DFT results

Task: estimate the HSEsol result for LiSe2Yb (R-3m).
Answer: average volume per atom 21 Å³/atom